DFT results

[r2SCAN+rVV10//rev-vdW-DF2] elementary step CH3CH2I* → CH2CH2I* + H* on CH2CHCH2-covered Ru(0001) with 2.9 preadsorbed CH2CHCH2 per nm², 1.02 nm² surface supercell (remark: the same calculation in rev-vdW-DF2 missed its lab check on clean surfaces' barriers; any barrier to entering the layer is left out): TS energy vs. gas-phase reactant = -0.44 eV